Calculated properties

DFT-PBEsol predicts that CsBaHgSb (F-43m) (remark: doubtful) has a total (electronic + ionic) dielectric constant of 31.7.
DFT (r2SCAN) predicts that Zn$_{2}$HgMgTeSe$_{3}$ (Cm) (remark: doubtful) has a total (electronic + ionic) dielectric constant of 11.4.
DFT-PBEsol gives AlGaB$_{3}$N$_{5}$ (R3m) a total (electronic + ionic) dielectric constant of 9.6.
GAM predicts that Rb$_{4}$SSe (P4/mmm) (biaxially strained by +1% in the (001) plane, cell otherwise fixed) has a total (electronic + ionic) dielectric constant of 6.6.
r2SCAN+D4 gives GaCsF$_{4}$ (P4/mmm) a total (electronic + ionic) dielectric constant of 7.7.
DFT-PBEsol gives MgCdSTe (Pmm2) (remark: doubtful) a total (electronic + ionic) dielectric constant of 9.2.
DFT (r2SCAN) predicts that MgBaSe$_{2}$ (Cm) has a total (electronic + ionic) dielectric constant of 15.1.
DFT (r2SCAN) gives Sn$_{3}$PO$_{4}$F$_{3}$ (R3) a total (electronic + ionic) dielectric constant of 16.0.
DFT (r2SCAN) gives TiSi$_{3}$C$_{4}$ (Pmm2) ((001) plane strained biaxially by +1%) a total (electronic + ionic) dielectric constant of 13.9.
DFT (r2SCAN) predicts that Ca$_{2}$SrAs$_{2}$ (P$\bar{3}$m1) (biaxially strained by +2.4% in the (0001) plane, cell otherwise fixed) has a total (electronic + ionic) dielectric constant of 14.3.
DFT (r2SCAN) gives SnSrLi$_{2}$Te$_{2}$Se$_{2}$ (Fmm2) a total (electronic + ionic) dielectric constant of 12.4.
DFT (r2SCAN) predicts that SnZnF$_{6}$ (Fm$\bar{3}$m) has a total (electronic + ionic) dielectric constant of 5.5.